Computed values

Formula; System; Theory; Remark; Result
Ru(cymene)(tmm) adsorbed on Ru(0001) precovered with 5.0 O per nm²; 1.59 nm² cell, cymene: p-cymene, tmm: trimethylenemethane; RPBE//rev-vdW-DF2; the same calculation in rev-vdW-DF2 missed its lab check on clean surfaces; "adsorbate binding energy (negative = attractive) 1.34 eV; ΔE_ads relative to the clean surface (positive = weaker adsorption) 0.30 eV"
θ-TaN(0001) with a full layer of NH in the next N sites and adsorbed B2H6; 1.12 intact molecules per nm²; r2SCAN+rVV10; "not checked against measurements; an idealized termination"; electronic adsorption energy ΔE_ads, exothermic negative -0.31 eV
AlI on Al-precovered (17.2 nm⁻²), Al-terminated Al3Ta(110); supercell area of 1.4 nm²; optB88-vdW//rev-vdW-DF2; the same calculation in rev-vdW-DF2 missed its lab check on clean surfaces; adsorbate binding energy (negative = attractive) -1.66 eV
WF6 on GaN(10-10) with every top Ga capped by one OH and every top N capped by one H; 1.01 intact molecules per nm²; rev-vdW-DF2//r2SCAN+rVV10; "not checked against measurements; at best metastable, as a reacted form is lower in r2SCAN+rVV10; a bond of the surface opens"; electronic adsorption energy ΔE_ads, exothermic negative -1.07 eV
CO on an initially clean (100) surface of TaC; 0.78 intact molecules per nm²; RPBE; the same calculation in r2SCAN+rVV10 missed its lab check; electronic adsorption energy ΔE_ads, exothermic negative -0.83 eV
GeH4 adsorbed on bare hexagonal La2O3(0001); coverage 0.83 per nm², intact; r2SCAN+rVV10; not checked against measurements; electronic adsorption energy ΔE_ads, exothermic negative -0.31 eV
AlH(CH3)2 adsorbed on Al/Ni-terminated NiAl(110) precovered with 2.4 dmap per nm²; 1.64 nm² cell, dmap: 1-dimethylamino-2-propoxide; rev-vdW-DF2; "this method missed its lab check on clean surfaces; the layer rearranges into a higher form than its reference, and a lower one may exist; an adsorbed state may be short-lived; the layer has a lower arrangement that the search missed"; adsorbate binding energy (negative = attractive) -1.67 eV
Zr(NMe2)4 adsorbed on a free monolayer of WSe2; 0.66 intact molecules per nm²; r2SCAN+rVV10; not checked against measurements; electronic adsorption energy ΔE_ads, exothermic negative -0.77 eV
WF6 adsorbed on fluorinated bixbyite In2O3(111), with 10.1 F per nm²; coverage 0.56 per nm², intact; r2SCAN+rVV10; "not checked against measurements; one of several forms of this termination; a bond of the surface opens"; electronic adsorption energy ΔE_ads, exothermic negative -1.10 eV
(CH3)2NNH2 on Rh(111) with 9.9 preadsorbed CO per nm²; supercell area of 1.01 nm²; r2SCAN+rVV10//rev-vdW-DF2; "the same calculation in rev-vdW-DF2 missed its lab check on clean surfaces; the slab's lower magnetic state isn't used"; "adsorbate binding energy (negative = attractive) -2.14 eV; ΔE_ads relative to the clean surface (positive = weaker adsorption) -0.15 eV"
W(CO)6 adsorbed on bare rutile SnO2(110); coverage 0.78 per nm², intact; HSE06-D3//r2SCAN+rVV10; "not checked against measurements; depends on the slab's thickness"; electronic adsorption energy ΔE_ads, exothermic negative -1.19 eV
NH2 on an initially clean (110) surface of GaP; 0.80 intact molecules per nm²; r2SCAN+rVV10; this method missed its lab check; electronic adsorption energy ΔE_ads, exothermic negative -1.76 eV